DFT results

[r2SCAN+rVV10] NiScSe in P4/nmm, tetragonal: magnetization M = 0.00 Bohr magnetons per atom
[r2SCAN] Mn₂CoSi₃ in P2₁, monoclinic (remark: the magnetic order is undecided): magnetization M = 0.00 Bohr magnetons per atom
[r2SCAN] CuIn3Si2 in P1: magnetization M = 0.00 Bohr magnetons per atom
[r2SCAN+rVV10] Mg₂WSe₄ in P2, monoclinic: magnetization M = 0.00 Bohr magnetons per atom
[r2SCAN] Cu₃Mg₂GaO₈ in P4₃32, cubic: magnetization M = 0.00 Bohr magnetons per atom
[r2SCAN+U] ZnFeInO₄ in C2/m, monoclinic: magnetization M = 0.00 Bohr magnetons per atom
[r2SCAN] ScHfSi in Ima2, orthorhombic: magnetization M = 0.00 Bohr magnetons per atom
[r2SCAN+U] Cu₃(BO₃)₂ in P2₁/c, monoclinic: magnetization M = 0.00 Bohr magnetons per atom
[r2SCAN] K₃NaAg₄(NO₃)₄F₄ in P1, triclinic: magnetization M = 0.00 Bohr magnetons per atom
[r2SCAN] CaVO₃F in C2/m, monoclinic: magnetization M = 0.00 Bohr magnetons per atom
[r2SCAN+rVV10] Mn₂InTiTe₅ in Pm, monoclinic: magnetization M = 0.00 Bohr magnetons per atom
[r2SCAN+U] Zn₄NiO₅ in R3m, rhombohedral: magnetization M = 0.00 Bohr magnetons per atom
[r2SCAN] La₃Sn in Cmcm, orthorhombic: magnetization M = 0.00 Bohr magnetons per atom
[r2SCAN+U] ZnCoO₂ in Pmn2₁, orthorhombic: magnetization M = 0.00 Bohr magnetons per atom
[r2SCAN+U] Ba₂SrY₂Cu₂PtO₁₀ in C2/m, monoclinic: magnetization M = 0.00 Bohr magnetons per atom
[r2SCAN+rVV10] PdGaF₇ in P1̄, triclinic: magnetization M = 0.00 Bohr magnetons per atom
[r2SCAN] Ba₃WInP₄ in C2/c, monoclinic: magnetization M = 0.00 Bohr magnetons per atom
[r2SCAN] YNbCo in I4/mmm, tetragonal: magnetization M = 0.00 Bohr magnetons per atom
[r2SCAN] Ti₄Cr₂C₅As in P6₃/mmc, hexagonal: magnetization M = 0.00 Bohr magnetons per atom
[r2SCAN+rVV10] WSb2F in C2/m: magnetization M = 0.00 Bohr magnetons per atom
[r2SCAN+rVV10] TiSnWO₇ in Cm, monoclinic: magnetization M = 0.00 Bohr magnetons per atom
[r2SCAN] cubic perovskite CaTiO₃: magnetization M = 0.00 Bohr magnetons per atom
[r2SCAN] HfMnSn₂ in Pnnm, orthorhombic: magnetization M = 0.86 Bohr magnetons per atom
[r2SCAN+rVV10] InTaF₈ in P3̄c1, trigonal: magnetization M = 0.00 Bohr magnetons per atom